DFT results

Rb4SrU3O12 (space group Im-3m)
functional: r2SCAN shifted to the HSE06 gap
long-wavelength refractive index: 1.96
high-frequency dielectric constant: 3.85
index of refraction at 589 nm: 2.02
Abbe number Vd: 23
lowest photon energy with direct absorption coefficient α_dir ≥ 1 μm⁻¹: 4.13 eV
calculated onset energy in excess of the band gap Eg: 0.23 eV

NaCr(SO4)2 (space group P-3)
functional: r2SCAN+U shifted to the HSE06 gap
long-wavelength refractive index: 1.68
high-frequency dielectric constant: 2.82
index of refraction at 589 nm: 1.70
static electronic birefringence: 0.016
optical anisotropy Δn (589 nm): 0.017
Abbe number Vd: 46

TlTiVF6 (space group C2/c)
functional: r2SCAN+U shifted to the HSE06 gap
long-wavelength refractive index: 1.57
high-frequency dielectric constant: 2.45
index of refraction at 589 nm: 1.59
static electronic birefringence: 0.020
optical anisotropy Δn (589 nm): 0.037
Abbe number Vd: 19

Pr3Sb5O12 (space group I-43m)
functional: r2SCAN shifted to the HSE06 gap
remark: 4f levels left out
long-wavelength refractive index: 2.09
high-frequency dielectric constant: 4.38
index of refraction at 589 nm: 2.17
Abbe number Vd: 21
lowest photon energy with direct absorption coefficient α_dir ≥ 1 μm⁻¹: 4.28 eV
calculated onset energy in excess of the band gap Eg: 0.00 eV